DFT-PBEsol predicts that the solute Mn on the (111) surface of Rh (Fm-3m) (unreconstructed, with the B step (close-packed, with a triangular microfacet), on the vicinal (332) surface with terraces 12.3 Å wide, one Mn per 8.0 Å of step, with Mn in place of a step-edge Rh atom) has an atomic magnetic moment of manganese of 3.6 μB.
optB86b-vdW on r2SCAN geometries predicts that Mn replacing Al (Mn_Al) in ScAl (Pm-3m) has an atomic magnetic moment of manganese of 0 μB.
DFT-PBEsol predicts that manganese as a solute on the (0001) face of ruthenium (P63/mmc) (B ledge (close-packed, triangular-microfacet riser) in an alternating A/B step train on the (01-19) vicinal plane, not reconstructed, 10.5 Å mean terrace width, one Mn for each 8.1 Å of ledge, fcc-hollow manganese adatom on the terrace) has an atomic magnetic moment of manganese of 3.9 μB.
PBEsol on r2SCAN geometries gives Mn on N's site in Ta5N6 (P63/mcm) (remark: a structure wasn't relaxed in its final electronic state) an atomic magnetic moment of manganese of 0 μB.